First-principles data

1. (100) crystal plane of beta-phase ZrF₄, as a surface, reaction Zr* + 4 F* + 3 iPrOH(g) → Zr vacancy + ZrF(OiPr)3(g) + 3 HF(g) at a top Zr atom (originally bonded to 6 F), in-plane supercell area: 1.54 nm2: HSE06-D3(BJ)//r2SCAN+rVV10 (remark: r2SCAN+rVV10 missed its lab check on which materials etch) overall reaction energy per atom removed 4.16 eV
2. amorphous form of HfF₄, reaction Hf* + 4 F* + 2 pyridine(g) → Hf vacancy + HfF4(py)2(g) (py = pyridine) at a top Hf atom (originally bonded to 6 F), in-plane supercell area: 1.39 nm2: ωB97M-V//r2SCAN+rVV10 (remark: not checked against measurements; one site of one small amorphous model) overall reaction energy per atom removed 0.77 eV
3. bulk solid CoCl₂ in R-3m, etch reaction CoCl2(s) + TMEDA(g) → CoCl2(TMEDA)(g) (TMEDA = tetramethylethylenediamine): HSE06-D3(BJ)//r2SCAN+rVV10 (remark: only r2SCAN+rVV10 has a lab check's verdict) overall reaction energy per atom removed 0.06 eV
4. (0001) facet of LaF₃, reaction La* + 3 F* + Hacac(g) → La vacancy + LaF2(acac)(g) + HF(g) at a top La atom (originally bonded to 9 F), in-plane supercell area: 1.33 nm2: HSE06-D3(BJ)//r2SCAN+rVV10 (remark: r2SCAN+rVV10 missed its lab check on which materials etch) overall reaction energy per atom removed 5.38 eV
5. fivefold-coordinated site on the α-AlF₃ (011̄2) surface, reaction Al* + 3 F* + 2 CH3SH(g) → Al vacancy + AlF(SCH3)2(g) + 2 HF(g) at a top Al atom (originally bonded to 5 F), in-plane supercell area: 1.92 nm2: rev-vdW-DF2//r2SCAN+rVV10 (remark: r2SCAN+rVV10 missed its lab check on which materials etch) overall reaction energy per atom removed 6.21 eV
6. fluorinated rutile SnO₂(110) surface with F coverage of 9.3 nm⁻², reaction Sn* + 4 F* + Al(CH3)3(g) → Sn vacancy + SnF3(CH3)(g) + AlF(CH3)2(g) at a top Sn atom (originally bonded to 5 O and 1 F), in-plane supercell area: 1.29 nm2: r2SCAN+rVV10 (remark: this method missed its lab check on which materials etch; sensitive to the slab's thickness) overall reaction energy per atom removed 4.10 eV
7. bulk solid Ga₂O₃ in C2/m, etch reaction 1/2 Ga2O3(s) + 3 Htfac(g) → Ga(tfac)3(g) + 1.5 H2O(g) (tfac = trifluoroacetylacetonate): r2SCAN+rVV10 overall reaction energy per atom removed -0.21 eV
8. GaF3(01-12) at its fivefold site, reaction Ga* + 3 F* + 2 Hacac(g) → Ga vacancy + GaF(acac)2(g) + 2 HF(g) at a top Ga atom (originally bonded to 5 F), 2.01 nm² cell: HSE06-D3(BJ)//r2SCAN+rVV10 (remark: r2SCAN+rVV10 missed its lab check on which materials etch) overall reaction energy per atom removed 3.17 eV
9. (100) crystal plane of beta-phase ZrF₄, as a surface, reaction Zr* + 4 F* + 3 Sn(acac)2(g) → Zr vacancy + ZrF(acac)3(g) + 3 SnF(acac)(g) at a top Zr atom (originally bonded to 6 F), in-plane supercell area: 1.54 nm2: HSE06-D3(BJ)//r2SCAN+rVV10 (remark: r2SCAN+rVV10 missed its lab check on which materials etch) overall reaction energy per atom removed 2.27 eV
10. unmodified α-Al₂O₃(0001) surface, reaction Al* + 3 HCOOH(g) → Al vacancy holding 3 H + Al(HCOO)3(g) at a top Al atom (originally bonded to 3 O), in-plane supercell area: 1.37 nm2: ωB97M-V//r2SCAN+rVV10 (remark: r2SCAN+rVV10 missed its lab check on which materials etch) overall reaction energy per atom removed -2.05 eV
11. fluorinated monoclinic ZrO2(-111), with 18.0 F per nm², reaction Zr* + 4 F* + 3 HCOOH(g) → Zr vacancy + ZrF(HCOO)3(g) + 3 HF(g) at a top Zr atom (originally bonded to already come out onto the surface, 6.4 Å from its site, and has 6 F), in a rebuilt form of the surface, 1.33 nm² cell: ωB97M-V//r2SCAN+rVV10 (remark: r2SCAN+rVV10 missed its lab check on which materials etch; the surface has many rebuilt forms, and lower ones may exist; the surface is metastable, as it has a lower form) overall reaction energy per atom removed 2.99 eV
12. bulk MgCl2 in R-3m, etch reaction MgCl2(s) + 2 Hhfac(g) → Mg(hfac)2(g) + 2 HCl(g): RPBE//r2SCAN+rVV10 (remark: only r2SCAN+rVV10 has a lab check's verdict) overall reaction energy per atom removed 0.38 eV
13. bulk solid NiCl₂ in R-3m, etch reaction NiCl2(s) + 2 Htfac(g) → Ni(tfac)2(g) + 2 HCl(g) (tfac = trifluoroacetylacetonate): ωB97M-V//r2SCAN+rVV10 (remark: only r2SCAN+rVV10 has a lab check's verdict; another spin state is close in energy) overall reaction energy per atom removed 2.06 eV
14. Cl-terminated m-HfO₂(1̄11) (9.2 Cl nm⁻²), reaction Hf* + 4 Cl* + 3 HCOOH(g) → Hf vacancy + HfCl(HCOO)3(g) + 3 HCl(g) at a top Hf atom (originally bonded to 4 O and 3 Cl), in-plane supercell area: 1.31 nm2: r2SCAN+rVV10 (remark: this method missed its lab check on which materials etch; includes the strain of a crowded layer; may include a rearrangement of the surface) overall reaction energy per atom removed 1.37 eV
15. bulk solid Y₂O₃ in Ia-3, etch reaction 1/2 Y2O3(s) + 3 HCl(g) + pyridine(g) → YCl3(py)(g) + 1.5 H2O(g) (py = pyridine): HSE06-D3(BJ)//r2SCAN+rVV10 (remark: only r2SCAN+rVV10 has a lab check's verdict) overall reaction energy per atom removed -0.43 eV
16. Cu(111) with an adatom, reaction Cu* + HCl(g) + PF3(g) → CuCl(PF3)(g) + 0.5 H2(g) at the added Cu atom (originally bonded to 3 Cu), in-plane supercell area: 1.37 nm2: rev-vdW-DF2//r2SCAN+rVV10 (remark: not checked against measurements) overall reaction energy per atom removed -0.46 eV
17. Co(0001) with an adatom, reaction Co* + HCOOH(g) → Co(HCOO)(g) + 0.5 H2(g) at the added Co atom (originally bonded to 3 Co), in-plane supercell area: 1.31 nm2: r2SCAN+rVV10 (remark: not checked against measurements) overall reaction energy per atom removed 2.75 eV
18. (011̄2) facet of InF₃, reaction In* + 3 F* + 2 SiBr4(g) → In vacancy + InFBr2(g) + 2 SiFBr3(g) at a top In atom (originally bonded to 6 F), in-plane supercell area: 1.17 nm2: rev-vdW-DF2//r2SCAN+rVV10 (remark: r2SCAN+rVV10 missed its lab check on which materials etch) overall reaction energy per atom removed 1.69 eV
19. ScF3(100) at its fivefold site, reaction Sc* + 3 F* + 2 Sn(acac)2(g) → Sc vacancy + ScF(acac)2(g) + 2 SnF(acac)(g) at a top Sc atom (originally bonded to 5 F), 1.62 nm² cell: ωB97M-V//r2SCAN+rVV10 (remark: r2SCAN+rVV10 missed its lab check on which materials etch; the vacancy's form may be peculiar to r2SCAN+rVV10) overall reaction energy per atom removed 3.83 eV